beta-gallium sesquioxide in C2/m, No. 12, substitutional C on the O site next to substitutional Si on the Ga site / HSE06 hybrid DFT (remark: C_O–Si_Ga(+5) may not be converged) / metastable (5+/4+) level relative to the valence band maximum: 2.71 eV / metastable (5+/4+) level's depth below the conduction band minimum: 1.47 eV
rutile SnO2 in P42/mnm, Sb on Sn's site next to a vacancy of Sn / HSE06 hybrid DFT (remark: Sb_Sn–v_Sn can rearrange into a lower defect) / metastable (-/2-) level relative to the valence band maximum: 1.70 eV / metastable (-/2-) level's depth below the conduction band minimum: 1.14 eV
cubic diindium trioxide, substitutional Al on the In site next to substitutional C on the O site / HSE06 hybrid DFT / metastable (5+/4+) level relative to the valence band maximum: 1.27 eV / metastable (5+/4+) level's depth below the conduction band minimum: 1.33 eV / metastable (3+/2+) level relative to the valence band maximum: 1.47 eV / metastable (3+/2+) level's depth below the conduction band minimum: 1.14 eV
romarchite (tin(II) oxide), substitutional F on the O site next to substitutional Y on the Sn site / r2SCAN meta-GGA (remark: F_O–Y_Sn(0) has rearranged away from the named sites) / metastable (+/0) level relative to the valence band maximum: 0.04 eV
hafnium(IV) oxide in Pca2<sub>1</sub>, No. 29, substitutional Mg on the Hf site next to substitutional Y on the Hf site / r2SCAN meta-GGA / metastable (-/2-) level relative to the valence band maximum: 0.83 eV / metastable (2-/3-) level relative to the valence band maximum: 0.69 eV
wurtzite gallium mononitride, substitutional Ca on the Ga site next to substitutional Zn on the Ga site / HSE06 hybrid DFT / metastable (0/-) level relative to the valence band maximum: 0.41 eV / metastable (0/-) level's depth below the conduction band minimum: 2.78 eV
diamond cubic elemental silicon, substitutional As dopant next to interstitial Si / HSE06 hybrid DFT / metastable (3+/2+) level relative to the valence band maximum: 0.26 eV / metastable (3+/2+) level's depth below the conduction band minimum: 0.88 eV / metastable (2+/+) level relative to the valence band maximum: 0.04 eV / metastable (2+/+) level's depth below the conduction band minimum: 1.10 eV
hafnon (hafnium(IV) silicate), substitutional N on the O site / HSE06 hybrid DFT / metastable (4+/3+) level relative to the valence band maximum: 1.27 eV / metastable (4+/3+) level's depth below the conduction band minimum: 5.97 eV / metastable (3+/2+) level relative to the valence band maximum: 0.61 eV / metastable (3+/2+) level's depth below the conduction band minimum: 6.63 eV
monoclinic zirconium(IV) oxide in P2<sub>1</sub>/c, No. 14, substitutional C on the O site next to substitutional La on the Zr site / HSE06 hybrid DFT / metastable (+/0) level relative to the valence band maximum: 2.93 eV / metastable (+/0) level's depth below the conduction band minimum: 2.28 eV / metastable (-/2-) level relative to the valence band maximum: 3.89 eV / metastable (-/2-) level's depth below the conduction band minimum: 1.32 eV / metastable (2-/3-) level relative to the valence band maximum: 3.38 eV / metastable (2-/3-) level's depth below the conduction band minimum: 1.83 eV
hafnium zirconate in Pc, No. 7, substitutional La on the Zr site next to substitutional Y on the Hf site, ordered alloy phase / r2SCAN meta-GGA / metastable (0/-) level relative to the valence band maximum: 0.31 eV / metastable (-/2-) level relative to the valence band maximum: 0.24 eV
wurtzite aluminium nitride, substitutional B on the Al site next to substitutional B on the Al site / HSE06 hybrid DFT (remark: some electrons of B_Al–B_Al(-2) may be the host's own) / metastable (-/2-) level relative to the valence band maximum: 4.74 eV / metastable (-/2-) level's depth below the conduction band minimum: 0.86 eV
4H-carborundum, C on the Si site next to an O interstitial defect / r2SCAN meta-GGA (remark: C_Si–O_i(+1) can rearrange into a lower defect; C_Si–O_i can rearrange into a lower defect) / metastable (2+/+) level relative to the valence band maximum: -0.29 eV